[r2SCAN+rVV10] amorphous HfO2 with 6.7 OH per 100 Å² of surface, H2O adsorbed on a full inhibitor layer of trimethoxy(phenyl)silane (bound by SiPh(OMe)3 + H* → SiC8H11O2* + CH4O; 2.5 per nm²), 1.19 nm² cell (remark: one patch of a glass that a learned potential made): Δμz of the cell on adsorption, with z along the outward normal and positive meaning positive end outward = 0.11 e Å, ZPE correction to the adsorption energy = 0.12 eV, ΔS_ads^harm at 250 °C, 1 bar = -153 J/(mol K)